r2SCAN+U predicts that cubic CoTlF6 [Fm-3m, #225] has a crystallographic density Dx of 4.67 g/cm^3 and a ΔE vs. competing phases of 59 meV atom⁻¹.